Computed values

When the Ru-Co-Ga compound Ru2Co3Ga (Cmmm) (in the unit cell of Fe2Co3Ga) is calculated with PBEsol+DMFT, the largest lasting moment of a d shell in the paramagnet is 0.495 μB, the largest instantaneous moment of a d shell is 1.556 μB and the mass enhancement of the quasiparticles is 1.721.
When PbMn4Se2Te3 (I-4m2) is calculated with PBEsol+DMFT, the largest lasting moment of a d shell in the paramagnet is 4.819 μB and the largest instantaneous moment of a d shell is 4.838 μB.
When ScIrCoGe (scandium iridium cobalt germanide) (F-43m) (P = 15 GPa) is calculated with PBEsol+DMFT, the largest lasting moment of a d shell in the paramagnet is 0.705 μB, the largest instantaneous moment of a d shell is 1.484 μB and the mass enhancement of the quasiparticles is 2.222.
When the Rh-Pd-Zn compound RhPd4Zn5 (P4/mmm) (+1% [001] uniaxial strain) is calculated with PBEsol+DMFT, the largest lasting moment of a d shell in the paramagnet is 0.014 μB, the largest instantaneous moment of a d shell is 0.989 μB and the mass enhancement of the quasiparticles is 1.017.
We ran PBEsol+DMFT on ordered MnSi0.5Ge0.5 (P2_1) and found that its largest lasting moment of a d shell in the paramagnet is 1.165 μB, its largest instantaneous moment of a d shell is 2.231 μB and its mass enhancement of the quasiparticles is 2.467.
We ran PBEsol+DMFT on the Cr-Rh-Pt-Pd compound CrRhPtPd (P4mm) (biaxially strained by +1.5% in the (100) plane) and found that its largest lasting moment of a d shell in the paramagnet is 1.643 μB, its largest instantaneous moment of a d shell is 2.645 μB and its mass enhancement of the quasiparticles is 2.080.
We ran PBEsol+DMFT on LaMnPtGe2 (lanthanum manganese platinum germanide) (I-4m2) (biaxially strained by -3% in the (001) plane) and found that its largest lasting moment of a d shell in the paramagnet is 3.199 μB and its largest instantaneous moment of a d shell is 3.423 μB.
We ran PBEsol+DMFT on the Co-Pt-Ni compound Co3PtNi2 (P3m1) and found that its largest lasting moment of a d shell in the paramagnet is 1.199 μB, its largest instantaneous moment of a d shell is 1.746 μB and its mass enhancement of the quasiparticles is 2.618.
When the Fe-Pd compound Fe3Pd8 (C2/m) is calculated with PBEsol+DMFT, the largest lasting moment of a d shell in the paramagnet is 2.988 μB and the largest instantaneous moment of a d shell is 3.089 μB.
When the Mn-Fe-Co-Ni compound MnFeCo3Ni3 (C2/m) (in the unit cell of MnFePd3Ni3) is calculated with PBEsol+DMFT, the largest lasting moment of a d shell in the paramagnet is 3.617 μB and the largest instantaneous moment of a d shell is 3.755 μB.
We ran PBEsol+DMFT on the Ir-Fe-Pd compound Ir3Fe3Pd (Cmcm) and found that its largest lasting moment of a d shell in the paramagnet is 2.336 μB and its largest instantaneous moment of a d shell is 2.657 μB.
We ran PBEsol+DMFT on palladium disulfide (PdS2) (Pnnm) (biaxially strained by +2.4% in the (100) plane) and found that its largest lasting moment of a d shell in the paramagnet is 0.119 μB, its largest instantaneous moment of a d shell is 0.911 μB and its mass enhancement of the quasiparticles is 1.157.
We ran PBEsol+DMFT on Mn2Mo2Cr3Ru (Pmmm) and found that its largest lasting moment of a d shell in the paramagnet is 2.816 μB and its largest instantaneous moment of a d shell is 3.188 μB.
We ran PBEsol+DMFT on Na2ScRuO6 (Fm-3m) and found that its largest lasting moment of a d shell in the paramagnet is 0.302 μB, its largest instantaneous moment of a d shell is 1.725 μB and its mass enhancement of the quasiparticles is 1.179.
We ran PBEsol+DMFT on RbMnP (rubidium manganese phosphide) (P4/nmm) and found that its largest lasting moment of a d shell in the paramagnet is 1.859 μB and its largest instantaneous moment of a d shell is 2.567 μB.
When Fe2PdPtTe8 (iron palladium platinum telluride) (C2/m) (biaxially strained by -1% in the (001) plane) is calculated with PBEsol+DMFT, the largest lasting moment of a d shell in the paramagnet is 0.820 μB, the largest instantaneous moment of a d shell is 1.787 μB and the mass enhancement of the quasiparticles is 1.641.